First-principles data

Within r2SCAN ΔSCF on r2SCAN+rVV10 geometries, a surface Hf atom (bonded to 7 O; 1.5 Å below the adsorbate-free surface's top heavy atom) beside reacted Ta(NtBu)(NEt2)3 (turned into C16H40N4Ta (with H from the slab, on O)) on surface-hydroxylated m-HfO2(-111) (2.3 OH_t and 2.3 OH_br per nm²) (coverage 0.57 per nm²) (remark: its lab check passed, but had no case like this; its calibration, in a metal, may not carry over; other products may be lower; less sure for a transition metal in a compound) is found to have a core-level Hf 4f7/2 binding energy (from the vacuum level of the adsorbate-free surface, calibrated to one measured line) of 21.12 eV.